Computed values

SrNiS3 in P63/mmc by DFT (PBEsol) → D(E) averaged from about 0.4 eV below to about 0.4 eV above E_F 0.567 states/eV per atom, maximum phonon frequency at Γ (simulation cell) 358.3 cm-1
LiMgYAg in F-43m, 1 + 1 superlattice by r2SCAN meta-GGA → D(E) averaged from about 0.4 eV below to about 0.4 eV above E_F 0.799 states/eV per atom
Ba4GeP in P4/mmm by r²SCAN+SOC → D(E) averaged from about 0.4 eV below to about 0.4 eV above E_F 0.524 states/eV per atom
SrAlBi2 in P4/mmm by HISS+SOC → D(E) averaged from about 0.4 eV below to about 0.4 eV above E_F 0.362 states/eV per atom
Sc2NAs in R-3m by vdW-DF-cx → D(E) averaged from about 0.4 eV below to about 0.4 eV above E_F 0.283 states/eV per atom
ZrNbAl in P4/nmm by DFT-LDA → D(E) averaged from about 0.4 eV below to about 0.4 eV above E_F 0.896 states/eV per atom
Zr2SnPt in C2/m, 4 + 4 superlattice by HSE12s → D(E) averaged from about 0.4 eV below to about 0.4 eV above E_F 0.528 states/eV per atom
purple plague (AuAl2) by vdW-DF3-opt2 → D(E) averaged from about 0.4 eV below to about 0.4 eV above E_F 0.303 states/eV per atom
Zr2MoWSe8 in Pm, 2 + 2 superlattice by rVV10 → D(E) averaged from about 0.4 eV below to about 0.4 eV above E_F 0.604 states/eV per atom
PtCo3 in Pm-3m by r2SCAN meta-GGA → D(E) averaged from about 0.4 eV below to about 0.4 eV above E_F 0.869 states/eV per atom, spin polarization near the Fermi level -72.04 %, largest local spin magnetic moment μ_spin 2.042 Bohr magnetons
HfZrTi2Te8 in P2/m, 2 + 2 superlattice by HSE06+D3(BJ) → D(E) averaged from about 0.4 eV below to about 0.4 eV above E_F 0.250 states/eV per atom
PdPtAuZn in P4/mmm, 1 + 1 superlattice by DFT (PBEsol) → D(E) averaged from about 0.4 eV below to about 0.4 eV above E_F 0.673 states/eV per atom, arithmetic mean of the Voigt and Reuss shear moduli 50.03 GPa, Hill Young's modulus E_H 138.2 GPa, C11 228.6 GPa, C12 172.0 GPa, C13 179.7 GPa
Ca2Pb2AsP in P4mm by r2SCAN meta-GGA → D(E) averaged from about 0.4 eV below to about 0.4 eV above E_F 0.225 states/eV per atom, arithmetic mean of the Voigt and Reuss shear moduli 23.26 GPa, Hill Young's modulus E_H 59.21 GPa, C11 75.73 GPa, C12 46.36 GPa, C13 20.14 GPa
NbPt3 in I4/mmm by r2SCAN meta-GGA → D(E) averaged from about 0.4 eV below to about 0.4 eV above E_F 0.510 states/eV per atom
CaSi2 in I41/amd by r2SCAN meta-GGA → D(E) averaged from about 0.4 eV below to about 0.4 eV above E_F 0.258 states/eV per atom
TiAg3 in Pmmn by DFT-LDA → D(E) averaged from about 0.4 eV below to about 0.4 eV above E_F 0.760 states/eV per atom
DyCuOSe in P4/nmm by optPBE-vdW → D(E) averaged from about 0.4 eV below to about 0.4 eV above E_F 1.420 states/eV per atom, spin polarization near the Fermi level -89.70 %, largest local spin magnetic moment μ_spin 4.731 Bohr magnetons
Hf8VMo in P21/m, 2 + 2 superlattice by HSE06 hybrid DFT → D(E) averaged from about 0.4 eV below to about 0.4 eV above E_F 0.649 states/eV per atom, spin polarization near the Fermi level -4.42 %, largest local spin magnetic moment μ_spin 2.367 Bohr magnetons
ordered NdCd0.5Hg0.5 in P4/mmm, 1 + 1 superlattice by r2SCAN meta-GGA (remark: doubtful: the cells may be in different spin or electronic states, so their differences needn't come from the stated change) → D(E) averaged from about 0.4 eV below to about 0.4 eV above E_F 1.493 states/eV per atom, spin polarization near the Fermi level 58.69 %, largest local spin magnetic moment μ_spin 3.482 Bohr magnetons
MgCd2Ga in Cmcm by DFT (PBEsol) → D(E) averaged from about 0.4 eV below to about 0.4 eV above E_F 0.325 states/eV per atom
ThSi2-type YSi2 in I41/amd by DFT (PBEsol) → D(E) averaged from about 0.4 eV below to about 0.4 eV above E_F 0.424 states/eV per atom
V3Cr3Au2 in R32, 1 + 1 superlattice by OFR2 (remark: doubtful) → D(E) averaged from about 0.4 eV below to about 0.4 eV above E_F 0.921 states/eV per atom, spin polarization near the Fermi level -24.77 %, largest local spin magnetic moment μ_spin 1.790 Bohr magnetons
PtSe2 in Pa-3 by DFT-LDA → D(E) averaged from about 0.4 eV below to about 0.4 eV above E_F 0.593 states/eV per atom
BaSrNi6 in R-3m, 1 + 1 superlattice by r2SCAN meta-GGA (remark: doubtful) → D(E) averaged from about 0.4 eV below to about 0.4 eV above E_F 1.115 states/eV per atom
NbS2 in R3m by r²SCAN+D3(BJ) → D(E) averaged from about 0.4 eV below to about 0.4 eV above E_F 0.575 states/eV per atom
TaMo3 in Immm by r2SCAN meta-GGA → D(E) averaged from about 0.4 eV below to about 0.4 eV above E_F 0.477 states/eV per atom
hexagonal Ti3Sn by DFT (PBEsol) → D(E) averaged from about 0.4 eV below to about 0.4 eV above E_F 1.208 states/eV per atom
Mg4ZnSiAl4 in Pmma, 2 + 2 superlattice by HSE06 hybrid DFT → D(E) averaged from about 0.4 eV below to about 0.4 eV above E_F 0.311 states/eV per atom
TiW2N in P4/nmm by DFT (PBEsol) → D(E) averaged from about 0.4 eV below to about 0.4 eV above E_F 0.584 states/eV per atom
Li4CaPbP2H2 in C2/m, 2 + 2 superlattice by DFT (PBEsol) → D(E) averaged from about 0.4 eV below to about 0.4 eV above E_F 0.138 states/eV per atom
ordered Mo0.5W0.5 in P4/nmm, 2 + 2 superlattice by DFT-LDA → D(E) averaged from about 0.4 eV below to about 0.4 eV above E_F 0.603 states/eV per atom
NaPoSeS in I-4m2, 1 + 1 superlattice by MS2 (remark: doubtful) → D(E) averaged from about 0.4 eV below to about 0.4 eV above E_F 0.256 states/eV per atom